1. tetragonal spinel zinc orthotitanate, H interstitial (H_i): r2SCAN, against HSE06's band edges donor transition level below the conduction band minimum 0.60 eV, depth of the deepest CTL from the closest band edge 0.60 eV, formation energy of H_i⁺ at the VBM relative to H2 gas -1.62 eV
2. Mg2Ni3Cu (R-3m, #166): r²SCAN V/N 13.1 Å^3/atom
3. ordered Hg0.5Cd0.5In3Ge3SbO14 (R-3m, #166): r²SCAN compression modulus 212 GPa
4. Sr3Cd2As2Se2 (R-3m, #166): r2SCANh E_form -1.52 eV per atom
5. La4Ni17Ru3 (P-62m, #189), (10-10) surface plane: r²SCAN surface formation energy 1.79 J m-2
6. TiMo2B2 (P4/mbm, #127), (201) surface plane, slab: large: the study of adsorption in BEEF-vdW (on RPBE's structures) BEEF-vdW ensemble uncertainty in the C adsorption energy 0.23 eV, BEEF-vdW ensemble uncertainty in the O adsorption energy 0.21 eV, BEEF-vdW ensemble uncertainty in the adsorption energy difference between C and O 0.40 eV
7. Nb15MoCo16Ge12Si4 (I-43m): r²SCAN ρ_calc 7.87 g/cm³, energy above the convex hull of competing phases 36 meV atom⁻¹, cohesive energy per atom 5.57 eV per atom, electronic DOS g(E_F) 0.23 per eV per atom
8. MoSeCl (P-1, #2): r2SCAN+rVV10 E_form -0.94 eV per atom
9. Li2BeSi2Te2Se4 (Fdd2, #43): r2SCANh magnetization M 0.00 Bohr magnetons per atom
10. MgTiGe3O9 (P-1, #2), neutral O vacancy (V_O): r²SCAN total magnetic moment change ΔM upon vacancy formation 0.00 μ_B
11. NaY11Zr3TcO24 (P1, #1): r²SCAN energy above the convex hull of competing phases 103 meV atom⁻¹, cohesive energy per atom 7.00 eV per atom
12. PdSe2O5 (C2/c, #15), (310) surface plane: r2SCAN+rVV10 surface formation energy 0.30 J m-2
13. MoIr2 (C2/c, #15): r²SCAN E_form -0.36 eV per atom
14. ScNbFeAl3 (R-3m, #166), (11-26) surface plane: r²SCAN work function 4.06 eV
15. PbZnO2 (P-3m1, #164): r²SCAN compression modulus 25 GPa
16. Hf2Zr2Tl2C3 (P-3m1, #164), (0001) surface plane: r²SCAN work function 4.41 eV
17. BaPtTe2 (Cmcm, #63): r2SCAN+rVV10 ρ_calc 7.33 g/cm³, energy above the convex hull of competing phases 188 meV atom⁻¹, cohesive energy per atom 4.39 eV per atom
18. DyRuBeB (P2_12_12_1, #19): r²SCAN compression modulus 159 GPa
19. BiW2O7 (I4/mmm, #139): r2SCAN+rVV10 magnetization M 0.00 Bohr magnetons per atom
20. CdBe4Te5 (I-4, #82): r²SCAN ion-clamped dielectric constant (r²SCAN) 7.13
21. Ta2Ge2C (P-3m1, #164): r²SCAN V/N 15.9 Å^3/atom
22. KC2Sb (P2_1/m, #11): r²SCAN magnetization M 0.00 Bohr magnetons per atom
23. KAgMgSnO4 (P2_1/c, #14): r2SCAN+rVV10 (remark: no self-trapped carrier was found) self-trapping energy E_ST of a hole 0.00 eV
24. La3BiN (Pm-3m, #221): r2SCAN+rVV10 (remark: with spin-orbit coupling) energy above the convex hull of competing phases 48 meV atom⁻¹